First-principles data

the aqueous cleavage of the Si-O bond of Si(OH)3-OGe(OH)3 (a cluster model of SiGe's oxide) by HO2⁻ (keeping its O-O bond), 3 further explicit waters, etchant at 1 mol/L, associative path by LC-ωPBE-D3(BJ)/SMD//B3LYP-D4 (remark: this method missed its lab check) -> G(reactant complex) − G(separated reactants) at 25 °C -14.8 kJ mol⁻¹, G(TS1) − G(separated reactants) for Si–O formation at 25 °C 23.1 kJ mol⁻¹, relative Gibbs energy of the intermediate adduct (25 °C, separated reactants taken as zero) 5.2 kJ mol⁻¹, Gibbs energy at 25 °C of the second transition state, where the silicon–oxygen bond breaks, referenced to infinitely separated reactants 42.7 kJ mol⁻¹, Gibbs free energy of the product complex relative to the separated reactants at 25 °C 0.5 kJ mol⁻¹
oxidation of the Ge–Sn bond in the GeSn cluster model GeF₃-SnH₃ by HO₂⁻ in water, 1 M etchant, +3 explicit H2O, multi-step oxidation by ωB97M-V/C-PCM//B3LYP-D4 (remark: this method missed its lab check) -> G(reactant complex) − G(separated reactants) at 25 °C 76.4 kJ mol⁻¹, free energy of intermediate 1 (adduct) at 25 °C with respect to the separated reactants 12.7 kJ mol⁻¹, G(INT2, adduct) − G(separated reactants) at 25 °C -46.1 kJ mol⁻¹, G(TS3, Ge-O breaking) − ΣG(isolated reactants) at 25 °C -44.1 kJ mol⁻¹, Gibbs free energy of the third intermediate (adduct) relative to the separated reactants at 25 °C -53.4 kJ mol⁻¹, Gibbs energy of the fourth transition state relative to the separated reactants (Sn-O forms, Ge-Sn breaks and Ge-O breaks, 25 °C) -11.4 kJ/mol
reaction of OH⁻(aq) with the low-k SiOCH model cluster Si(OH)₃-CH₃ that cleaves the Si–C bond, 2 added explicit waters, c(etchant) = 1 mol/L, along the associative path by DLPNO-CCSD(T)/CBS//B3LYP-D4 plus ωB97M-V/SMD solvation (remark: this method missed its lab check) -> G(reactant complex) − G(separated reactants) at 25 °C -9.6 kJ mol⁻¹, G(TS1) − G(separated reactants) for Si–O formation at 25 °C 40.2 kJ mol⁻¹, relative Gibbs energy of the intermediate adduct (25 °C, separated reactants taken as zero) 23.9 kJ mol⁻¹, G_rel(TS2) at 25 °C (Si–C bond rupture and H transfer, separated reactants = 0) 113.8 kJ mol⁻¹, Gibbs free energy of the product complex relative to the separated reactants at 25 °C -102.3 kJ mol⁻¹
hydrolytic Si–N scission mediated by aqueous NH₃ in a Si(NHSiH₃)(OH)₂-NHSiH₃ cluster representing silicon nitride, 3 added explicit waters, c(etchant) = 1 mol/L, along the associative path by ωB97M-V/C-PCM//B3LYP-D4 (remark: this method missed its lab check) -> G(reactant complex) − G(separated reactants) at 25 °C 26.7 kJ mol⁻¹, Gibbs free energy of the first transition state (Si-O bond formation and H transfer) relative to the separated reactants at 25 °C 62.2 kJ mol⁻¹, free energy of intermediate 1 (adduct) at 25 °C with respect to the separated reactants 56.8 kJ mol⁻¹, Gibbs free energy of the second transition state (H transfer) relative to the separated reactants at 25 °C 73.4 kJ mol⁻¹, G(INT2, adduct) − G(separated reactants) at 25 °C 38.4 kJ mol⁻¹, Gibbs free energy of the product complex relative to the separated reactants at 25 °C -2.4 kJ mol⁻¹
the aqueous cleavage of the Sn-O bond of Sn(OH)3-OSn(OH)3 (a cluster model of SnO2) by F⁻, 4 further explicit waters, etchant at 1 mol/L, a path on which the metal first binds the new group by LC-ωPBE-D3(BJ)/SMD//B3LYP-D4 (remark: this method missed its lab check; includes the metal's uptake of water; the metal may hold too few waters; forms with a further bridge, which can be much lower, were left out) -> G(reactant complex) − G(separated reactants) at 25 °C -92.1 kJ mol⁻¹, G(TS1) − G(separated reactants) for Sn–F formation at 25 °C -60.8 kJ mol⁻¹, G(intermediate) − G(separated reactants) at 25 °C (bond intact, new non-aqua ligand on the metal) -129.0 kJ mol⁻¹, Gibbs energy at 25 °C of the second transition state, where the tin–oxygen bond breaks, referenced to infinitely separated reactants -73.8 kJ mol⁻¹, Gibbs free energy of the product complex relative to the separated reactants at 25 °C -105.1 kJ mol⁻¹
Si-N bond-breaking reaction in wet etching of silicon nitride by aqueous F⁻ (cluster model SiF₃-NHSiH₃), 2 added explicit waters, c(etchant) = 1 mol/L, along the associative path by PBE0-D3(BJ)/SMD//B3LYP-D4 (remark: this method missed its lab check) -> G(reactant complex) − G(separated reactants) at 25 °C 12.8 kJ mol⁻¹, G(TS1) − G(separated reactants) for Si–F formation at 25 °C 17.8 kJ mol⁻¹, free energy of intermediate 1 (adduct) at 25 °C with respect to the separated reactants -42.0 kJ mol⁻¹, G(INT2, adduct) − G(separated reactants) at 25 °C -2.3 kJ mol⁻¹, ΔG‡ of TS3 (step with 2 H transfers) with respect to the separated reactants at 25 °C 2.9 kJ mol⁻¹, Gibbs free energy of the third intermediate (adduct) relative to the separated reactants at 25 °C -56.7 kJ mol⁻¹
hydrolytic Si–N scission mediated by aqueous H₂SO₄ in a Si(NHSiH₃)₂(OH)-NHSiH₃ cluster representing silicon nitride, 3 extra explicit H2O, [preassociated etchant] = 1 M, associative mechanism by ωB97M-V/C-PCM//B3LYP-D4 (remark: this method missed its lab check) -> G(reactant complex) − G(separated reactants) at 25 °C 1.9 kJ mol⁻¹
aqueous cleavage of the Si-O bond of Si(OH)3-OB(OH)2 (a cluster model of borosilicate glass) by F⁻ with NH4⁺, 3 extra explicit H2O, [preassociated etchant] = 1 M, associative mechanism by PBE0-D3(BJ)/SMD//B3LYP-D4 (remark: this method missed its lab check) -> G(reactant complex) − G(separated reactants) at 25 °C 0.7 kJ mol⁻¹, G(TS1) − G(separated reactants) for Si–F formation at 25 °C 42.1 kJ mol⁻¹, relative Gibbs energy of the intermediate adduct (25 °C, separated reactants taken as zero) 12.9 kJ mol⁻¹, Gibbs energy at 25 °C of the second transition state, where the silicon–oxygen bond breaks, referenced to infinitely separated reactants 50.7 kJ mol⁻¹, Gibbs free energy of the product complex relative to the separated reactants at 25 °C 15.3 kJ mol⁻¹
aqueous-phase Si–Si bond scission by water (aided by NH₃) in the SiHF₂-SiH₃ cluster model of Si, 3 added explicit waters, c(etchant) = 1 mol/L, along the associative path by LC-ωPBE-D3(BJ)/SMD//B3LYP-D4 (remark: this method missed its lab check) -> G(reactant complex) − G(separated reactants) at 25 °C 27.4 kJ mol⁻¹, ΔG_TS1 vs. isolated reactants (Si–O bond making plus 2 H transfers, T = 25 °C) 22.6 kJ mol⁻¹, free energy of intermediate 1 (adduct) at 25 °C with respect to the separated reactants -26.6 kJ mol⁻¹, free energy of the second transition state (Si–Si bond breaking) with respect to the isolated reactants at 25 °C 43.6 kJ mol⁻¹, Gibbs free energy change at 25 °C from the separated reactants to the second intermediate, with the bond broken and a new group bonded to the central atom 30.9 kJ mol⁻¹, ΔG‡ of TS3 (step with 2 H transfers) with respect to the separated reactants at 25 °C 33.7 kJ mol⁻¹
B-O bond breaking by aqueous HF etchant in a B(OH)₂-OSi(OH)₃ cluster model of BSG (borosilicate glass), no further explicit waters, etchant at 1 mol/L, associative path by ωB97M-V/SMD//B3LYP-D4 (remark: this method missed its lab check) -> G(reactant complex) − G(separated reactants) at 25 °C 8.2 kJ mol⁻¹, free energy of intermediate 1 (adduct) at 25 °C with respect to the separated reactants 72.1 kJ mol⁻¹, Gibbs free energy of the second transition state (H transfer) relative to the separated reactants at 25 °C 83.9 kJ mol⁻¹, G(INT2, adduct) − G(separated reactants) at 25 °C 4.7 kJ mol⁻¹, free energy of the third transition state (B-O bond breaking with hydrogen transfer) with respect to the isolated reactants at 25 °C 101.9 kJ mol⁻¹, Gibbs free energy of the product complex relative to the separated reactants at 25 °C -5.3 kJ mol⁻¹
attack by H₂O₂, with retention of its O–O bond, that ruptures the Hf–O bond of a Hf(OH)₃-OHf(OH)₃ cluster representing HfO₂ in aqueous medium, 3 extra explicit H2O, [etchant] = 1 M, incoming ligand coordinates to the metal first by ωB97M-V/SMD//B3LYP-D4 (remark: this method missed its lab check; includes the metal's uptake of water; the metal may hold too few waters; forms with a further bridge, which can be much lower, were left out) -> G(reactant complex) − G(separated reactants) at 25 °C -86.3 kJ mol⁻¹, G(TS1) − G(separated reactants) for Hf–O formation at 25 °C -77.8 kJ mol⁻¹, ΔG of the first intermediate (bond unbroken, new non-aqua ligand on the metal) vs. separated reactants at 25 °C -101.9 kJ mol⁻¹, free energy of intermediate 2, with the bond unbroken and a new non-aqua ligand on the metal centre, relative to the isolated reactants at 25 °C -122.2 kJ mol⁻¹, Gibbs free energy of the third intermediate (bond intact, new non-water ligand on the metal) relative to the separated reactants at 25 °C -120.7 kJ mol⁻¹, Gibbs free energy change at 25 °C on going from the separated reactants to transition state 4 (breaking of the Hf-O bond) -62.9 kJ mol⁻¹
OH⁻-induced splitting of SnF₃-OSn(OH)₃ (SnO₂ model cluster) at its Sn–O bond under aqueous conditions, 3 additional explicit water molecules, 1 M etchant, hydrolysis by ωB97M-V/SMD//B3LYP-D4 (remark: this method missed its lab check; includes the metal's uptake of water; the metal may hold too few waters; forms with a further bridge, which can be much lower, were left out) -> G(reactant complex) − G(separated reactants) at 25 °C -248.8 kJ mol⁻¹, ΔG_TS relative to the free reactants for Sn–O bond scission at 25 °C -179.3 kJ mol⁻¹, Gibbs free energy of the product complex relative to the separated reactants at 25 °C -206.3 kJ mol⁻¹
OH⁻-induced Si–H bond rupture in Si(SiH₃)₃-H (a molecular model of silicon) in aqueous media, 2 added explicit waters, c(etchant) = 1 mol/L, along the associative path by ωB97M-V/SMD//B3LYP-D4 (remark: this method missed its lab check) -> G(reactant complex) − G(separated reactants) at 25 °C 30.8 kJ mol⁻¹, G(TS1) − G(separated reactants) for Si–O formation at 25 °C 37.8 kJ mol⁻¹, free energy of intermediate 1 (adduct) at 25 °C with respect to the separated reactants 18.9 kJ mol⁻¹, Gibbs energy at 25 °C of the second transition state, where the silicon–hydrogen bond breaks, referenced to infinitely separated reactants 64.7 kJ mol⁻¹, Gibbs free energy change at 25 °C from the separated reactants to the second intermediate, with the bond broken and a new group bonded to the central atom 52.1 kJ mol⁻¹, Gibbs free energy of the product complex relative to the separated reactants at 25 °C -51.2 kJ mol⁻¹
NH₄⁺-assisted Si–Ge cleavage by aqueous HF₂⁻ in the SiH₃-GeH₃ model of SiGe, 3 extra explicit H2O, [preassociated etchant] = 1 M, associative mechanism by PBE0-D3(BJ)/SMD//B3LYP-D4 (remark: this method missed its lab check) -> G(reactant complex) − G(separated reactants) at 25 °C 27.8 kJ mol⁻¹, ΔG_TS1 vs. isolated reactants (Si–F bond making plus 2 H transfers, T = 25 °C) 69.5 kJ mol⁻¹, free energy of intermediate 1 (adduct) at 25 °C with respect to the separated reactants 58.4 kJ mol⁻¹, Gibbs free energy change at 25 °C from the separated reactants to the second intermediate, with the bond broken and a new group bonded to the central atom 82.5 kJ mol⁻¹, relative Gibbs energy of the third transition state (hydrogen transfer, 25 °C, separated reactants = 0) 79.5 kJ mol⁻¹, Gibbs free energy of the product complex relative to the separated reactants at 25 °C -39.2 kJ mol⁻¹
cleavage of the Ti–O bond by HCl in water for the Ti(OH)₃-OTi(OH)₃ cluster model of TiO₂, extra explicit H2O: 3, etchant: 1 mol/L, preassociated, pathway: metal binds incoming ligand first by r2SCAN-D4/SMD//B3LYP-D4 (remark: this method missed its lab check; includes the metal's uptake of water; the metal may hold too few waters; forms with a further bridge, which can be much lower, were left out) -> G(reactant complex) − G(separated reactants) at 25 °C -33.5 kJ mol⁻¹, G(TS1) − G(separated reactants) for Ti–Cl formation at 25 °C -16.8 kJ mol⁻¹, G(intermediate) − G(separated reactants) at 25 °C (bond intact, new non-aqua ligand on the metal) -13.3 kJ mol⁻¹, Gibbs energy at 25 °C of the second transition state, where the titanium–oxygen bond breaks, referenced to infinitely separated reactants 21.8 kJ mol⁻¹, Gibbs free energy of the product complex relative to the separated reactants at 25 °C 5.4 kJ mol⁻¹
Si–Si scission by OH⁻(aq) at Si(OH)-Si in a Si(111) cluster model (corner site, H-terminated Si10 cage), 3 added explicit waters, c(etchant) = 1 mol/L, along the associative path by r2SCAN-D4/SMD//B3LYP-D4 (remark: this method missed its lab check) -> G(reactant complex) − G(separated reactants) at 25 °C -23.8 kJ mol⁻¹, Gibbs free energy of the first transition state (Si-O bond formation and H transfer) relative to the separated reactants at 25 °C 38.9 kJ mol⁻¹, relative Gibbs energy of the intermediate adduct (25 °C, separated reactants taken as zero) 10.8 kJ mol⁻¹, ΔG‡ measured from the separated reactants at 25 °C (TS2: Si–Si scission and H transfer) 19.7 kJ mol⁻¹, Gibbs free energy of the product complex relative to the separated reactants at 25 °C -76.0 kJ mol⁻¹
Si–Si bond oxidation by H₂SO₅ in water at a SiH(OH)-Si edge site of the H-capped Si10 cage cluster modeling Si(100), stepwise oxidation mechanism, with 3 additional explicit waters, etchant as a preformed complex at 1 M by r2SCAN-D4/SMD//B3LYP-D4 (remark: this method missed its lab check) -> G(reactant complex) − G(separated reactants) at 25 °C 15.0 kJ mol⁻¹, ΔG_TS1 vs. isolated reactants (Si–O bond making plus 2 H transfers, T = 25 °C) 74.4 kJ mol⁻¹, relative Gibbs energy of the intermediate adduct (25 °C, separated reactants taken as zero) 69.6 kJ mol⁻¹, G_rel of TS2 (Si–O formation + Si–Si scission + O–O scission + H transfer, 25 °C, zero at isolated reactants) 70.7 kJ mol⁻¹, Gibbs free energy of the product complex relative to the separated reactants at 25 °C -469.7 kJ mol⁻¹
aqueous cleavage of the In-O bond of In(OH)2(H2O)-OSn(OH)3 (a cluster model of an oxide of In, Ga, Zn or Sn, such as IGZO or ITO) by H2O2 (keeping its O-O bond), 3 extra explicit H2O, [etchant] = 1 M, incoming ligand coordinates to the metal first by LC-ωPBE-D3(BJ)/SMD//B3LYP-D4 (remark: this method missed its lab check; includes the metal's uptake of water; the metal may hold too few waters; forms with a further bridge, which can be much lower, were left out) -> G(reactant complex) − G(separated reactants) at 25 °C -88.2 kJ mol⁻¹, G(TS1) − G(separated reactants) for In–O formation at 25 °C -58.9 kJ mol⁻¹, G(intermediate) − G(separated reactants) at 25 °C (bond intact, new non-aqua ligand on the metal) -83.1 kJ mol⁻¹, Gibbs energy at 25 °C of the second transition state, where the indium–oxygen bond breaks, referenced to infinitely separated reactants -35.8 kJ mol⁻¹, Gibbs free energy of the product complex relative to the separated reactants at 25 °C -53.5 kJ mol⁻¹
aqueous oxidation of the Ge-Ge bond of GeH3-GeH3 (a cluster model of germanium) by H2SO5, 3 extra waters included explicitly, relative to the preassociated etchant at 1 M, single-step oxidation path by ωB97M-V/C-PCM//B3LYP-D4 (remark: this method missed its lab check) -> G(reactant complex) − G(separated reactants) at 25 °C 40.3 kJ mol⁻¹, Gibbs free energy of the product complex relative to the separated reactants at 25 °C -333.8 kJ mol⁻¹
the aqueous cleavage of the Si-O bond of SiF-O at a corner of the cube Si8O12, whose other corners bear H (a cluster model of SiO2) by water (helped by H3PO4), 3 further explicit waters, etchant at 1 mol/L, associative path by r2SCAN-D4/SMD//B3LYP-D4 (remark: this method missed its lab check) -> G(reactant complex) − G(separated reactants) at 25 °C 21.3 kJ mol⁻¹, Gibbs free energy of the first transition state (Si-O bond formation and H transfer) relative to the separated reactants at 25 °C 63.9 kJ mol⁻¹, relative Gibbs energy of the intermediate adduct (25 °C, separated reactants taken as zero) 61.1 kJ mol⁻¹, Gibbs free energy of TS2 (Si–O bond cleavage with 2 H transfers) relative to the separated reactants at 25 °C 62.6 kJ mol⁻¹, Gibbs free energy of the product complex relative to the separated reactants at 25 °C 15.5 kJ mol⁻¹
the aqueous cleavage of the Si-Cl bond of Si(SiH3)3-Cl (a cluster model of silicon after a halogen's etch) by HF2⁻, no further explicit waters, etchant at 1 mol/L, associative path by r2SCAN-D4/SMD//B3LYP-D4 (remark: this method missed its lab check; with so few waters the separated reactants lie too high, so the etchant seems too reactive) -> G(reactant complex) − G(separated reactants) at 25 °C 24.4 kJ mol⁻¹, relative Gibbs energy of the intermediate adduct (25 °C, separated reactants taken as zero) -14.0 kJ mol⁻¹, Gibbs free energy of the product complex relative to the separated reactants at 25 °C -30.2 kJ mol⁻¹
aqueous oxidation of the Si-Si bond of SiH3-SiH3 (a cluster model of silicon) by H2O2 with HCl, stepwise oxidation mechanism, with 3 additional explicit waters, etchant as a preformed complex at 1 M by ωB97M-V/C-PCM//B3LYP-D4 (remark: this method missed its lab check) -> G(reactant complex) − G(separated reactants) at 25 °C 38.9 kJ mol⁻¹, relative Gibbs energy of the intermediate adduct (25 °C, separated reactants taken as zero) 143.8 kJ mol⁻¹, Gibbs free energy of the product complex relative to the separated reactants at 25 °C -484.5 kJ mol⁻¹
the aqueous cleavage of the Si-Si bond of Si(OH)3-Si(SiH3)(GeH3)2 (a cluster model of SiGe) by water, 3 further explicit waters, in pure water, associative path by ωB97M-V/C-PCM//B3LYP-D4 (remark: this method missed its lab check) -> G(reactant complex) − G(separated reactants) at 25 °C 17.1 kJ mol⁻¹, G(TS1) − G(separated reactants) for Si–O formation at 25 °C 57.3 kJ mol⁻¹, free energy of intermediate 1 (adduct) at 25 °C with respect to the separated reactants 62.8 kJ mol⁻¹, ΔG‡ measured from the separated reactants at 25 °C (TS2: Si–Si scission and H transfer) 86.4 kJ mol⁻¹, Gibbs free energy change at 25 °C from the separated reactants to the second intermediate, with the bond broken and a new group bonded to the central atom 55.5 kJ mol⁻¹, Gibbs free energy of the product complex relative to the separated reactants at 25 °C -72.5 kJ mol⁻¹
aqueous cleavage of the Si-N bond of Si(OSiH3)2(NH2)-NHSiH3 (a cluster model of silicon oxynitride) by HO2⁻ (keeping its O-O bond), 3 added explicit waters, c(etchant) = 1 mol/L, along the associative path by ωB97M-V/C-PCM//B3LYP-D4 (remark: this method missed its lab check) -> G(reactant complex) − G(separated reactants) at 25 °C 20.4 kJ mol⁻¹, free energy of intermediate 1 (adduct) at 25 °C with respect to the separated reactants -1.1 kJ mol⁻¹, Gibbs free energy of the second transition state (H transfer) relative to the separated reactants at 25 °C 27.3 kJ mol⁻¹, G(INT2, adduct) − G(separated reactants) at 25 °C 29.2 kJ mol⁻¹, G(TS3, Si-N breaking) − ΣG(isolated reactants) at 25 °C 39.7 kJ mol⁻¹, Gibbs free energy of the product complex relative to the separated reactants at 25 °C -22.8 kJ mol⁻¹